Simulation summary

Calculations on a two-dimensional structure of Bi1 Sb1 Sn1 Te4 (two monolayers stacked with a 180° twist, tellurium above deeper-lying tellurium) with PW91 (remark: doubtful) yield an ionization energy of 4.85 eV. With DFT (PBEsol), we obtain for Cd1 Mg1 O2 [P-4m2, no. 115] a cell volume per atom of 13.9 Å³ per atom. Calculations on Au2 Pd1 Pt1 [P-6m2, no. 187] (superlattice with a 4 + 4 repeat) with AM05 (remark: doubtful: it includes the strain energy of another functional's geometry) yield a formation energy of 0.04 eV per atom. Calculations on Co2PdPtNi4 [P2/m] (1 + 1 superlattice) with PW91 yield an electronic DOS in a window of about ±0.4 eV centered on the Fermi energy of 1.312 states/eV per atom, a near-EF spin polarization of -65.07 % and a max. atomic spin moment ms of 1.824 μB.